First-principles data

Crystal & Case & Theory & Remark & Result \\
\hline
amorphous InGaZnO_x (In/Ga/Zn molar ratio 2/1/3) & O atom (bonded to 2 In and 1 Ga; 3.31 Å from the defect) at interstitial H (charge -1; as a hydroxyl; nearest metals Zn at 2.4 Å, Zn at 2.5 Å, In at 2.6 Å, In at 2.6 Å and In at 2.7 Å) & LAK on r2SCAN geometries & such values missed their lab check; a learned potential made the glass; metals trap two of the electrons, and in HSE06 such forms are almost never as stable as charge +1; includes a lasting rearrangement of the glass & nuclear quadrupole coupling constant C_Q of ¹⁷O 4.33 MHz \\
amorphous InGaZnO_x (In/Ga/Zn molar ratio 3/1/2) & O atom (bonded to 2 In and 1 Ga at 1.86 to 2.22 Å), non-defective cell, melt-quench realization 2 & HSE06 on r2SCAN geometries & such values missed their lab check; a learned potential made the glass & nuclear quadrupole coupling constant C_Q of ¹⁷O 4.77 MHz \\
low-density amorphous InGaZnO$_4$ (5.24 g/cm³) & O atom (bonded to 1 In and 2 Ga; 3.63 Å from the defect) at an O vacancy holding two H (charge 0; as two H on metals; the missing O was bonded to 2 Ga and 2 Zn; nearest metals Ga at 1.8 Å, Zn at 2.1 Å, Ga at 2.7 Å, Zn at 2.7 Å and Zn at 3.6 Å) & HSE06 on r2SCAN geometries & such values missed their lab check; a learned potential made the glass; includes a lasting rearrangement of the glass & nuclear quadrupole coupling constant C_Q of ¹⁷O 5.18 MHz \\
amorphous InGaZnO_x (In/Ga/Zn molar ratio 2/1/2) & O atom (bonded to 1 In, 1 Ga and 2 Zn; 3.93 Å from the defect) at an O vacancy holding one H (charge -1; as H on metal; the missing O was bonded to 3 In and 1 Ga; nearest metals Ga at 1.6 Å, In at 2.2 Å, In at 2.4 Å, In at 2.5 Å and Ga at 3.4 Å) & HSE06 on r2SCAN geometries & such values missed their lab check; a learned potential made the glass; it may ionize in a larger cell; metals trap two of the electrons, and in HSE06 such forms are almost never as stable as charge +1; includes a lasting rearrangement of the glass & nuclear quadrupole coupling constant C_Q of ¹⁷O 2.48 MHz \\
amorphous In-Ga-Zn oxide (In:Ga:Zn = 1:3:2) & O atom (bonded to 2 In and 1 Ga; 2.57 Å from the defect) at an O vacancy (charge +2; the missing O was bonded to 1 In and 2 Ga; nearest metals Ga at 2.3 Å, In at 2.3 Å, Ga at 2.8 Å, Ga at 3.2 Å and Ga at 3.2 Å) & r²SCAN & such values missed their lab check; a learned potential made the glass & nuclear quadrupole coupling constant C_Q of ¹⁷O 6.60 MHz; EFG asymmetry parameter η 0.85 \\
amorphous indium-zinc oxide (5:1 In:Zn) & O atom (bonded to 4 In; 3.26 Å from the defect) at interstitial H (charge -1; as a hydroxyl; nearest metals Zn at 2.4 Å, Zn at 2.5 Å, In at 2.7 Å, In at 2.7 Å and In at 3.5 Å) & HSE06 on r2SCAN geometries & such values missed their lab check; a learned potential made the glass; it may ionize in a larger cell; metals trap two of the electrons, and in HSE06 such forms are almost never as stable as charge +1; includes a lasting rearrangement of the glass & nuclear quadrupole coupling constant C_Q of ¹⁷O -3.06 MHz \\
amorphous indium-gallium oxide (3:1 In:Ga) & O atom (bonded to 3 In and 1 Ga; 2.79 Å from the defect) at an O vacancy holding one H (charge +1; as H on metal; the missing O was bonded to 4 In; nearest metals In at 2.1 Å, In at 2.2 Å, In at 2.3 Å, In at 3.0 Å and Ga at 3.3 Å) & r²SCAN & such values missed their lab check; a learned potential made the glass & nuclear quadrupole coupling constant C_Q of ¹⁷O 3.06 MHz; EFG asymmetry parameter η 0.56 \\
amorphous InGaZnO_x (In/Ga/Zn molar ratio 2/1/1) & O atom (bonded to 3 In and 1 Zn; 2.96 Å from the defect) at interstitial H (charge -1; as H on metal; nearest metals Ga at 1.9 Å, In at 2.0 Å, Zn at 2.5 Å, In at 3.0 Å and In at 3.1 Å) & r²SCAN & such values missed their lab check; a learned potential made the glass; usually not the lowest form at this charge & nuclear quadrupole coupling constant C_Q of ¹⁷O 1.78 MHz; EFG asymmetry parameter η 0.59 \\
amorphous InGaZnO_x (In/Ga/Zn molar ratio 3/1/1) & O atom (bonded to 3 In and 1 Zn; 3.22 Å from the defect) at an O vacancy (charge 0; the missing O was bonded to 3 In; nearest metals In at 1.7 Å, In at 1.8 Å, In at 2.2 Å, In at 3.2 Å and Ga at 3.6 Å) & r²SCAN & such values missed their lab check; a learned potential made the glass & nuclear quadrupole coupling constant C_Q of ¹⁷O 2.21 MHz; EFG asymmetry parameter η 0.23 \\
amorphous gallium-zinc oxide (2:1 Ga:Zn) & O atom (bonded to 2 Ga and 1 Zn; 3.90 Å from the defect) at an O vacancy holding one H (charge +1; as H on metal; the missing O was bonded to 3 Ga; nearest metals Ga at 1.8 Å, Ga at 2.0 Å, Ga at 2.3 Å, Ga at 3.3 Å and Zn at 3.4 Å) & LAK on r2SCAN geometries & such values missed their lab check; a learned potential made the glass & nuclear quadrupole coupling constant C_Q of ¹⁷O 5.63 MHz \\
amorphous indium-gallium oxide (1:1 In:Ga) & O atom (bonded to 1 In and 2 Ga at 1.85 to 2.09 Å), non-defective cell, melt-quench realization 1 & r²SCAN & such values missed their lab check; a learned potential made the glass; the sign means little, as η is near 1 & nuclear quadrupole coupling constant C_Q of ¹⁷O 2.69 MHz; EFG asymmetry parameter η 0.94 \\
amorphous gallium-zinc oxide (5:1 Ga:Zn) & O atom (bonded to 3 Ga; 2.40 Å from the defect) at an O vacancy (charge +2; the missing O was bonded to 3 Ga and 1 Zn; nearest metals Ga at 1.9 Å, Zn at 2.4 Å, Ga at 2.4 Å, Ga at 2.5 Å and Ga at 3.2 Å) & HSE06 on r2SCAN geometries & such values missed their lab check; a learned potential made the glass & nuclear quadrupole coupling constant C_Q of ¹⁷O 6.71 MHz \\